Simulation summary

With r2SCAN, we obtain for a neutral Zr vacancy (V_Zr) in MgZrPdCu (space group F-43m, no. 216) (32 atoms/cell) a mean outward NN displacement Δr around the defect of -0.143 Å and a maximum host-atom displacement of 0.846 Å.